Calculated properties

With PBEsol on rescaled r2SCAN geometries, we obtain for a freestanding 1.14 nm (001) film of PTa [I4_1md] (asymmetric slab of 8 atomic layers, ordered O adlayer (9 atoms/nm²) on the Ta-terminated top surface, 300 K, transport along the lower-conductivity in-plane <100> direction) (remark: not checked against measurements; for the clean film: functionals differ widely on its moments) a ratio to the clean film's ballistic conductance (along the same crystal direction) of 0.442.
With HSE06 on r2SCAN geometries, we obtain for an O atom (bonded to 1 In and 2 Zn at 1.92 to 2.06 Å) in amorphous In-Zn oxide (In:Zn = 1:5) (defect-free, quenched sample 4) (remark: such values missed their lab check; a learned potential made the glass) a quadrupole coupling C_Q of ¹⁷O of 5.25 MHz.
Calculations on the surface reaction SiH3N(CH3)2* → SiH2N(CH3)2* + H* on silicon-terminated tetragonal WSi2(112) precovered with 9.6 CO/nm² (1.24 nm² of surface per periodic cell) with r2SCAN+rVV10//rev-vdW-DF2 (remark: the same calculation in rev-vdW-DF2 missed its lab check on clean surfaces' barriers; the layer has a lower arrangement that the search missed; the barrier may be far too high, as the path may not begin at the reactant's lowest pose; the saddle has no imaginary mode on a rigid slab; the surface itself rearranges; counts from the reactant's rearranged layer; the search may have missed a lower arrangement of the layer; may include a further rebuilding of the surface; the layer is metastable; any barrier to entering the layer is left out) yield an energy of the transition state relative to the gas-phase reactant of 0.30 eV.
Calculations on a free-standing (001) film of 6 cation layers cut from monoclinic (P21/c) Hf0.5Zr0.5O2 (Hf and Zr in alternate planes, 2×1 cell, bare, doped with 1 La for Hf and 1 interstitial H per 53 Å² cell, dopants in the outermost cation layer at the face with the lower vacuum level before doping) with one-shot HSE06 on r2SCAN+rVV10 orbitals and geometries (remark: the same calculation in r2SCAN+rVV10 missed its lab check) yield a segregation energy from the film's middle (negative if favorable) of -2.643 eV per La.
With DFT (LDA), we obtain for an uncharged 180° domain wall in a CuInP2S6-type monolayer of CuGaP2S6 (started between two rows of mobile ions, two walls per 2 cells) (remark: not checked against measurements; the wall may be at a saddle, and functionals differ widely) a wall energy (negative if stripes are preferred) of -6.99 meV/Å and a peak polar displacement between the walls as a share of the uniform layer's of 1.01.
With DFT-r2SCAN, we obtain for GaAs (F-43m) with Pb replacing 1.56% of the Ga atoms (3.4×10²⁰ cm⁻³) (neutral dopant in a -43m configuration, repeated periodically, cell clamped at the dopant-free r2SCAN lattice) (remark: not checked against measurements) a mean nearest-neighbor distance of Pb of 2.710 Å, a displacement of Pb from the lattice site of 0.00 Å and a mean nearest-neighbor distance of the replaced atom in the undoped host of 2.454 Å.
With HSE06 on r2SCAN geometries, we obtain for an O atom (bonded to 3 Ga; 3.27 Å from the defect) at interstitial H (charge +1; as a hydroxyl; nearest metals Ga at 2.3 Å, Zn at 2.3 Å, Ga at 2.6 Å, Ga at 2.7 Å and Ga at 2.8 Å) in amorphous Ga-Zn-O with Ga:Zn = 5:1 (remark: such values missed their lab check; a learned potential made the glass; includes a lasting rearrangement of the glass) a quadrupole coupling C_Q of ¹⁷O of 4.41 MHz.
Calculations on the aqueous cleavage of the Si-N bond of SiF3-N(SiH3)2 (a cluster model of silicon nitride) by water (no further explicit waters, etchant at 1 mol/L, associative path) with LC-ωPBE-D3(BJ)/SMD//B3LYP-D4 (remark: this method missed its lab check) yield a Gibbs energy of the product complex relative to the separated reactants (25 °C) of -8.4 kJ/mol.
Calculations on thermal ALD of Pt on Pt(111) from Pt(CH3)2(CO)2, then HI, then H2 (doses: 10 Pa for 2 s then 100 Pa for 10 s then 100 Pa for 10 s, with 5 s purges) with a mean-field microkinetic model on r2SCAN+rVV10//rev-vdW-DF2 (worse than guessing on published processes) (remark: this model missed its lab check; the model has no sink for the precursor's carbon, so any that stays limits growth; saturation is unsure, as dense layers rebuild the surface) yield a lowest temperature of the ALD window (scanned from 50 to 400 °C) of 50 °C.
With DFT-r2SCAN, we obtain for an In atom (bonded to 6 O; to 5 O without the defect; 2.77 Å from the defect) at interstitial H (charge -1; as a hydroxyl; nearest metals Zn at 2.5 Å, Zn at 2.6 Å, In at 2.7 Å, In at 2.8 Å and In at 2.9 Å) in amorphous In-Zn-O with In:Zn = 2:1 (remark: not checked against measurements; a learned potential made the glass; metals trap two of the electrons, and in HSE06 such forms are almost never as stable as charge +1; includes a lasting rearrangement of the glass; without the cell's charged background, about 0.2 eV higher per unit of positive charge; with the core hole its sign may differ) an initial-state In 1s binding-energy shift (relative to its element's mean in the defect-free film) of -0.24 eV and an initial-state In 1s binding-energy shift (relative to the same atom without the defect) of -0.26 eV.
With DFT-r2SCAN, we obtain for Ga on Ge's site next to N on O's site in rutile GeO2 [P42/mnm] (charge +4, C1 symmetry, local vibrational mode: the 2nd highest of 2 found about its light atoms, mainly a stretch of O-N) (remark: its lab check passed, but had no case like this) an isotope shift of the harmonic wavenumber (¹⁵N in place of ¹⁴N at the defect's N) of -25.1 cm-1 and an isotope shift of the harmonic wavenumber (¹⁸O in place of ¹⁶O at an O 1.28 Å from the defect's N) of -18.7 cm-1.
Calculations on the gas-phase reaction of Nb((CH3)3CN)(N(CH3)2)3 with Si2H6 to form the addition product Nb(SiH3NC(CH3)3)(N(CH3)2)3(SiH3) with PW6B95-D3(BJ)//ωB97X-D3(BJ) (remark: not checked against measurements) yield a reaction enthalpy at 298 K of -15.7 kJ/mol.